{"compound": "4H-silicon carbide", "system": "(B_Si–Sc_Si) defect complex, ground-state structure at each charge state q", "method": "r²SCAN", "remark": "not checked against measurements", "lowest principal value of the elastic dipole (positive if it expands the crystal) (charge 0) [eV]": -12.4, "middle principal value of the elastic dipole (positive if it expands the crystal) (charge 0) [eV]": 1.0, "highest principal value of the elastic dipole (positive if it expands the crystal) (charge 0) [eV]": 11.3}